First-principles data

an extra Mg atom in amorphous Nb2O5, charge +2, mean over cells' lowest sites by DFT (r2SCAN) (remark: this method missed its lab check; a learned potential made the glass) => shortest interatomic distance from Mg 2.05 Å